DFT results

formula	symmetry	theory	remark	result	observed
body-centered cubic silver	-	PBEsol	doubtful: two programs disagree under PBEsol	extinction coefficient at 589 nm 2.530; refractive index at 193 nm 1.144; extinction coefficient at 193 nm 1.047	Ag (Fm-3m): refractive index = 0.075 (at 700 nm)
Bi2Sb2SeTe5	P2/m	B3LYP	doubtful	extinction coefficient at 589 nm 2.781	-